r²SCAN+rVV10 run on RbLuTe2 (R-3m, no. 166) finished: total magnetic moment per atom = 0.00 μB/atom
DFT (r2SCAN) run on UNpOsB6 (Pbam, no. 55) finished: total magnetic moment per atom = 0.00 μB/atom
r²SCAN+U run on K2BaMnRu2O9 (R-3m, no. 166) finished: total magnetic moment per atom = 0.00 μB/atom
r²SCAN+rVV10 run on RbHg2Br5 (P2_1/m, no. 11) finished: total magnetic moment per atom = 0.00 μB/atom
DFT (r2SCAN) run on K3CuTe2 (R32, no. 155) finished: formation energy per atom = -0.85 eV/atom
DFT (r2SCAN) run on IrSi3P3 (R3m, no. 160) finished: total magnetic moment per atom = 0.00 μB/atom
DFT (r2SCAN) run on Cr5O8 (P-1, no. 2) finished: atomic volume = 9.7 A^3/atom
DFT (r2SCAN) run on AsCl5 (Pmmn, no. 59) finished: crystal density = 2.33 g/cm^3, ΔE vs. competing phases = 17 meV per atom, E_coh per atom = 2.14 eV/atom
hybrid DFT (HSE06) run on Cd2TiGeO6 (R-3, no. 148) finished: calculated energy gap = 4.05 eV
r²SCAN+rVV10 run on HoSBr (Pmmn, no. 59) (remark: 4f moments left out) finished: total magnetic moment per atom = 0.00 μB/atom
r²SCAN+U run on Sr4Fe4O11 (P4/mmm), species: O2, start: crystal finished: first-step O2 uptake by mass = 2.1 %
DFT (r2SCAN) run on RbLaRu2O7 (P4/mmm, no. 123) finished: atomic volume = 14.3 A^3/atom
r²SCAN+rVV10 run on MnHfN2 (I4_1/amd, no. 141) finished: calculated energy gap = 0.00 eV
hybrid DFT (HSE06) run on BiBO3 (Pna2_1, no. 33) finished: calculated energy gap = 4.88 eV
r²SCAN+rVV10 run on Cs2NiI2Br4 (I4/mmm, no. 139) finished: total magnetic moment per atom = 0.00 μB/atom
DFT (r2SCAN) run on Re2FeCoSi2 (Ama2, no. 40) finished: bulk modulus = 324 GPa
the learned potential PET-OMATPES, at its own relaxed structure and not DFT's run on LiMnGe2As4 (I-4, no. 82) finished: mean atomic volume of the MLFF-optimized structure = 23.11 A^3/atom, MLFF-predicted E_form after MLFF relaxation = -0.227 eV/atom, ΔE_MLIP vs. competing phases (all phases MLIP-relaxed) = 74 meV per atom
DFT (r2SCAN) run on TiSi3O8 (P3_221, no. 154) finished: calculated energy gap = 4.97 eV
r²SCAN+U run on FeO (C2/m, no. 12) finished: calculated energy gap = 1.72 eV
PBEsol+DMFT at 600 K run on He2CoFeF6 (P2/m), double counting: following, kelvin: 600 finished: proportion of states on the magnetic ions at the poorer edge of the DMFT band gap, defined as 0 if the gap is absent or set by a broad band = 49 %
DFT (PBEsol) run on SnIrS (P21/c) finished: atomic volume = 18.5 A^3/atom
DFT (r2SCAN) run on KRuO3 (R-3, no. 148) finished: crystal density = 4.31 g/cm^3, E_coh per atom = 4.48 eV/atom
DFT (r2SCAN) run on SrHfP2 (R-3m, no. 166) finished: formation energy per atom = -1.40 eV/atom
hybrid DFT (HSE06) run on Cu3AlS3 (P-31m) finished: formation energy per atom = -0.51 eV/atom